## AlB2-type titanium diboride(11-20) slab, 7.5 Å film
DFT-PBEsol results
density of states within about 0.2 eV of the Fermi energy: 0.446 states/eV per atom

## germanium(II) telluride, (100)-oriented slab, about 12 Å thick, with Cd for the outermost Ge
DFT-PBEsol results
density of states within about 0.2 eV of the Fermi energy: 0.319 states/eV per atom

## Cr3Si (space group Fm-3m), (110) surface, 8.0 Å film
vdW-DF-cx results
remark: doubtful
density of states within about 0.2 eV of the Fermi energy: 1.087 states/eV per atom
spin polarisation of the electronic states near the Fermi level: -6.30 %
maximum local spin moment: 1.614 μ_B

## FeB-type titanium monosilicide(100) slab (space group Pnma), 9.8 Å film
DFT (LDA) results
density of states within about 0.2 eV of the Fermi energy: 0.611 states/eV per atom